First-principles data

At the MS1 level, HgLiCsSe2 (I-4m2) shows a heat of formation of -0.98 eV atom⁻¹. According to MACE-MPA-0 (machine-learned potential), RhBa3O6 (C2/m) (remark: not the ground state) has a volume per atom of 17.5 Å^3/atom.